compound & case & method & remark & Co 2p3/2 binding energy (referenced to the Fermi level, calibrated to one measured line) [eV] \\
\hline
Rh(111) (clean surface) & Co atom (in C6H5CoO; bonded to 6 C, and to 2 Rh of the surface) of the adsorbed product of the step CoCp(CO)2 → Co(C5H5)(CO)* + CO*, coverage 1.01 × 10¹⁴ cm⁻² & RPBE ΔSCF on r²SCAN+rVV10 geometries & its lab check passed, but had no case like this; its calibration, in a metal, may not carry over; the product may have lower forms; less sure for a transition metal in a compound & 778.73 \\
bare CoSi2(111), ending in a Si-Co-Si trilayer & surface Co atom (bonded to H and 7 Si; 0.6 Å below the adsorbate-free surface's top heavy atom) beside reacted H2Se (split into HSe (on Co and Si) and H (on Co)), coverage 0.91 per nm² & RPBE ΔSCF on r²SCAN+rVV10 geometries & its lab check passed, but had no case like this; its calibration, in a metal, may not carry over; other products may be lower & 778.61 \\
Co(0001) (clean surface) & surface Co atom (bonded to H and 9 Co, and to As of the adsorbate; 0.1 Å above the adsorbate-free surface's top heavy atom) beside reacted AsH3 (split into As (on Co) and 3 × H (on Co)), coverage 1.19 × 10¹⁴ cm⁻² & PBEsol ΔSCF on r²SCAN+rVV10 geometries & its lab check passed, but had no case like this; its calibration, in a metal, may not carry over; other products may be lower; about the mean of a spin-split line & 778.20 \\
Mo(110) (clean surface) & Co atom (bonded to 7 C, and to 3 Mo of the surface) of intact adsorbed CoCp(CO)2, coverage 0.89 × 10¹⁴ cm⁻² & r²SCAN ΔSCF on r²SCAN+rVV10 geometries & its lab check passed, but had no case like this; its calibration, in a metal, may not carry over; less sure for a transition metal in a compound & 779.18 \\
Ir(111), with a quarter layer of O in fcc hollows (2×2) & Co atom (in C10H10Co2O4; bonded to 3 C and Co, and to 4 Ir of the surface) of reacted dicobalt hexacarbonyl tert-butylacetylene (split into C10H10Co2O4 (on Ir), CO (on Ir and O) and CO2 (with O from the slab, with no bond to the surface)), coverage 0.98 per nm² & PBEsol ΔSCF on r²SCAN+rVV10 geometries & its lab check passed, but had no case like this; its calibration, in a metal, may not carry over; other products may be lower; less sure for a transition metal in a compound & 778.93 \\
bare W(110) & Co atom (in C6H5CoO; bonded to 6 C, and to 3 W of the surface) of reacted CoCp(CO)2 (split into C6H5CoO (on W) and CO (on W)), coverage 0.88 per nm² & r²SCAN ΔSCF on r²SCAN+rVV10 geometries & its lab check passed, but had no case like this; its calibration, in a metal, may not carry over; other products may be lower; less sure for a transition metal in a compound & 778.86 \\
clean (110) surface of RuAl & Co atom (bonded to 5 C and Co, and to 2 Al and Ru of the surface) of intact adsorbed dicobalt hexacarbonyl tert-butylacetylene, coverage 1.00 × 10¹⁴ cm⁻² & PBEsol ΔSCF on r²SCAN+rVV10 geometries & its lab check passed, but had no case like this; its calibration, in a metal, may not carry over; at best metastable, as a reacted form is lower; less sure for a transition metal in a compound & 779.16 \\